Computed values

With r²SCAN+rVV10, we obtain for monoclinic Nb2 Pd1 Te6 [C2/m] a mean distance from Te to its 3 nearest neighbours of 2.796 Å.
With WC, we obtain for substitutional Se on the P site (Se_{P}) in tetragonal Cr1 P1 Pd5 [P4/mmm] (1 of 4 replaced) a density of states within about 0.4 eV of the Fermi level of 0.719 states/eV per atom, a spin polarisation near the Fermi level of 68.56 %, a net spin moment of the cell of 14.33 μB and a largest spin moment on one atom of 3.440 μB.
With LDA, we obtain for Ba2ZnAl2 [C2/m] a density of states within about 0.4 eV of the Fermi level of 0.777 states/eV per atom.
With SevenNet-l3i5 (machine-learned potential), we obtain for orthorhombic F2 H4 Hf1 K2 [Amm2] a volume of 14 Å³/atom.
With LDA, we obtain for a neutral P monovacancy (V_{P}) in trigonal Ba1 O8 P2 Sc1 [P-3m1] (36-atom host supercell, chemical potentials taken from the elemental phases) (remark: doubtful: it includes the strain energy of another functional's geometry) a formation energy of 14.3 eV.
Calculations on substitutional Pd on the Ni site (Pd_{Ni}) in orthorhombic Ba1 Cu3 Ni2 [Cmcm] (1 of 8 replaced) with r²SCAN+rVV10 yield a substitution energy of -0.6 eV.
Calculations on a (100) slab of tetragonal Al4 Ti2 Y1 [I4/mmm] (slab thickness = 6.8 Å) with HSE06 yield a density of states within about 0.2 eV of the Fermi level of 0.745 states/eV per atom.
With OFR2, we obtain for a neutral Cd vacancy (site 2 of 3) in Rb2Cd5As4 [Cmcm] (44-atom cell, from the pure elements) (remark: doubtful: it includes the strain energy of another functional's geometry) a formation energy of 1.4 eV.
Calculations on substitutional vanadium on the Ta site in tetragonal Nb2 Rh3 Ta1 [P4/mmm] (1 of 4 replaced) with r2SCAN yield a substitution energy of 0.2 eV.
Calculations on orthorhombic Co1 Ir1 Ni5 Ru5 [Imm2] with r2SCAN yield a density of states within about 0.4 eV of the Fermi level of 1.134 states/eV per atom, a spin polarisation near the Fermi level of -4.93 %, a largest spin moment on one atom of 2.017 μB and an energy of mixing from Ru5Ir6Co and Ru5Ni6Co in the Immm structure of -2.056 meV/atom.
Calculations on a (100) slab of tetragonal Ba1 Fe1 Si3 [I4mm] (slab thickness = 10.6 Å) with HSE06 yield a density of states within about 0.2 eV of the Fermi level of 0.230 states/eV per atom, a spin polarisation near the Fermi level of 11.21 % and a largest spin moment on one atom of 2.793 μB.
Calculations on Zn substituting for Ga (site 3 of 4) in Ga4AlPSb4 [R3m] (1 in 12) with LDA yield a density of states within about 0.4 eV of the Fermi level of 0.146 states/eV per atom.
Calculations on a neutral Mn vacancy in Mn2Cr3FeO8 [R-3m] (28-atom cell, from the pure elements) with r²SCAN+rVV10 yield a formation energy of 4.9 eV.
Calculations on a sheet of InSb2Se [R3m] (3 layers) with rVV10 yield a cleavage energy of 0.6 J/m2.
Calculations on a (001) slab of tetragonal Co1 Pt1 [P4/nmm] (slab thickness = 14.4 Å) with r2SCAN yield a surface energy of 1.8 J/m2.
Calculations on monoclinic Nb5 V1 [C2/m] with PET-MAD-S 1.6 (machine-learned potential) yield a bulk modulus of 123 GPa.
With PBEsol, we obtain for a (11-20) slab of rhombohedral Br6 Hg2 K1 Na1 [R-3] (slab thickness = 14.2 Å) (remark: doubtful: the cells may differ in a second way, such as a distortion that only some of them made, so their differences needn't come from the stated change) a surface energy of 0.1 J/m2.
Calculations on substitutional Sb on the Se site (Sb_{Se}) (next to 1 Cu) in orthorhombic Cs1 Cu1 La2 Se4 [Cmcm] (1 of 16 replaced) with r2SCAN yield a lattice constant a of 4.339 Å, a lattice constant b of 15.28 Å, a lattice constant c of 14.92 Å, a mean distance from the doped site to its nearest neighbour of 2.530 Å and a change in volume per atom of 1.312 %.
With r2SCAN, we obtain for substitutional W on the Bi site (W_{Bi}) in rhombohedral Bi1 S1 Sc2 [R-3m] (1 of 7 replaced) a lattice constant a of 3.748 Å, a lattice constant c of 21.07 Å and a change in volume per atom of -2.670 %.
With PBEsol+DMFT, we obtain for Co2Pt6Ni [Fmmm] a largest lasting moment of a d shell in the paramagnet of 1.525 μB, a largest instantaneous moment of a d shell of 1.898 μB and a mass enhancement of the quasiparticles of 2.479.
With LDA, we obtain for V2Ir3Zn [P4/mmm] a density of states within about 0.4 eV of the Fermi level of 0.853 states/eV per atom.
With HSE06, we obtain for monoclinic Ba1 Cd2 Rb2 S2 Se2 [Cm] a calculated band gap of 2.4 eV.
With r2SCAN, we obtain for the (10-10) surface of PbCdSe2 [P63mc] (11.0 Å film) an electron affinity of 3.8 eV.
With r²SCAN+SOC, we obtain for orthorhombic Mo1 Nb1 W4 [Cmm2] a density of states within about 0.2 eV of the Fermi level of 0.410 states/eV per atom.
With mBEEF, we obtain for substitutional As on the Ge site (As_{Ge}) in rhombohedral ordered Ge0.125Si0.875 [R-3m] (25% As doping, in-plane biaxial strain of +0.8%, (0001) orientation (pseudocubic {111})) a density of states within about 0.4 eV of the Fermi level of 0.429 states/eV per atom.
Calculations on substitutional Li on the Cu site (Li_{Cu}) in cubic Cu1 Ir7 [Fm-3m] (1 of 4 replaced) with r²SCAN+SOC yield a density of states within about 0.4 eV of the Fermi level of 1.019 states/eV per atom.
With r²SCAN+rVV10, we obtain for a neutral interstitial B atom (B_{i}) in tetragonal Cr1 Pt9 Sc2 [P4/mmm] (24-atom host supercell, chemical potentials taken from the elemental phases) (remark: doubtful: it includes the strain energy of another functional's geometry) a formation energy of -0.5 eV.
Calculations on the (100) surface of Ta2MoGa2 [P4/mbm] (6.7 Å film) with r2SCAN yield a surface energy of 2.7 J/m2.
Calculations on Ca6GeO8 [Fm-3m] with r2SCAN yield a calculated widest gap near the Fermi level of 3.236 eV and a calculated gap between filled and empty levels of 3.236 eV.
Calculations on monoclinic Ge1 O5 Sn1 Sr1 [C2/c] with sX-LDA yield a calculated widest gap near the Fermi level of 4.150 eV and a calculated gap between filled and empty levels of 4.150 eV.
Calculations on a neutral Ge vacancy in TlGeI3 [Pnma] (40-atom cell) with r2SCAN yield a mean outward shift of the defect site's first shell of neighbours of 0.066 Å and a largest shift of a host atom of 0.350 Å.
Calculations on rhombohedral Cr9 Mo1 W3 [R3m] with PET-OMat-S (machine-learned potential) yield a bulk modulus of 240 GPa.